Calculated properties

* hydroxylated m-HfO2(-111) surface (OH coverage: 2.3 nm⁻² terminal, 2.3 nm⁻² bridging), band of the O-H stretch of hydrogen-bonded OH bonded to two Hf (2 modes per cell) at the reacting site before the step O-H* + MoF6 → O-MoF5* + HF, A_cell = 1.3 nm²: rev-vdW-DF2 (remark: other bonds also changed, which the equation doesn't show) mean length of the bonds involved in the stretch 1.012 Å
* SiO2(101) (α-cristobalite, 4.9 single silanols/nm²), band of the symmetric C-H stretch of CH2 bonded to C and Ru (2 modes per cell) at the reacting site after the step O-H* + Ru(EtCp)(dmpd) → O-Ru(dmpd)* + EtCpH (dmpd = 2,4-dimethylpentadienyl), A_cell = 1.6 nm²: rev-vdW-DF2 (remark: the product may have lower forms) mean length of the bonds involved in the stretch 1.098 Å
* amorphous Si3N4 with 4.3 NH2 and 4.3 NH per nm², band of the antisymmetric N-H stretch of hydrogen-bonded NH2 bonded to Si (one mode per cell) at the reacting site before the step N-H* + HfCl4 → N-HfCl3* + HCl, 1.2 nm² cell: r²SCAN+rVV10 (remark: one small patch, and a learned potential made the glass) mean length of the bonds involved in the stretch 1.007 Å, Cartesian force constant of the bonded pair projected onto the bond axis 43.2 eV/Å², H···N H-bond distance 2.13 Å
* bare (0001)-oriented Ru, band of the symmetric C-H stretch of CH3 bonded to C (2 modes per cell) at the reacting site before the step ZnEt* → Zn* + Et* (earlier: ZnEt2 dissociates at its bond to Et), A_cell = 1.0 nm²: rev-vdW-DF2 mean length of the bonds involved in the stretch 1.105 Å
* hydroxylated α-Al2O3(0001) (15.3 bridging OH/nm²), band of the Al-O stretch of OH bonded to two Al (the higher in wavenumber of 2 such; one mode per cell) at the reacting site after the step O-SiMe3* + TiCl4 → O-TiCl3* + SiMe3Cl (earlier: SiMe3(NMe2) binds at O-H and loses NMe2 as HNMe2), A_cell = 1.4 nm²: PBEsol (remark: the product may have lower forms) mean length of the bonds involved in the stretch 1.809 Å
* bare (110)-oriented Mo, band of the Si-H stretch of SiH bonded to four Mo (one mode per cell) at the reacting site after the step SiH3* → SiH2* + H* (earlier: SiH4 dissociates at its bond to H), A_cell = 1.1 nm²: PBEsol (remark: the product may have lower forms) mean length of the bonds involved in the stretch 1.501 Å
* InGaZnO4 (amorphous, surface OH: 6.9 nm⁻²), band of the symmetric C-H stretch of CH3 bonded to Si (3 modes per cell) at the reacting site after the step O-H* + SiMe3(NMe2) → O-SiMe3* + HNMe2, A_cell = 1.2 nm²: rev-vdW-DF2 (remark: one small patch, and a learned potential made the glass; the product may have lower forms) mean length of the bonds involved in the stretch 1.104 Å
* Si0.5Ge0.5(100) with OH on the Si atom and H on the Ge atom of every dimer, alternating sides along the row, band of the symmetric Hf-N stretch of N bonded to two C and Hf (mixed with the rock of CH3 bonded to N; symmetric N-C stretch of CH3 bonded to N; one mode per cell) at the reacting site after the step O-H* + Hf(NMe2)4 → O-Hf(NMe2)3* + HNMe2, A_cell = 1.2 nm²: PBEsol (remark: one random arrangement of the alloy; the product may have lower forms) mean length of the bonds involved in the stretch 2.024 Å